DFT results

compound	symmetry	system	method	remark	result
Cd4SSe4Zn	P1, no. 1	-	PBEsol+D3(BJ)	doubtful: it includes the strain energy of another functional's geometry	mixing enthalpy with respect to I-4 Cd4ZnS5 and I-4 Cd4ZnSe5 0.662 meV atom⁻¹
CdO5SiSn	C2/c, no. 15	neutral Si-on-Sn antisite, 48-atom supercell, elemental reference states	DFT (r2SCAN)	-	E_f -2.2 eV